Computed values

According to HSE06-D3(BJ)//r²SCAN+rVV10, the reaction Zn-O-H* + TiCl4 → Zn-O-TiCl3* + HCl (next cycle's ligand exchange; following O-H* + ZnMe2 → O-ZnMe* + CH4 and then O-ZnMe* + H2O → O-Zn(OH)* + CH4; the grafted Zn is bonded to one O and one OH of the surface) on SiO2(101) (α-cristobalite, 4.9 single silanols/nm²) (1.63 nm² cell) has a calculated HOMO–LUMO gap of the thin slab before reaction (including surface states) of 6.74 eV, a slab HOMO energy vs. vacuum before reaction of -8.38 eV and a lowest unoccupied orbital energy of the unreacted slab on the vacuum scale of -1.64 eV.